{"formula": "GeBi2Sb2Te7", "sg": "P-3m1, #164", "case": "uniaxial strain ∥ [11-20]: -0.75%", "xc": "rev-vdW-DF2", "volume [Å³ per atom]": 32.4}
{"formula": "Co3Ag2Cu2", "sg": "I4mm, #107", "xc": "DFT (PBEsol)", "volume [Å³ per atom]": 12.5}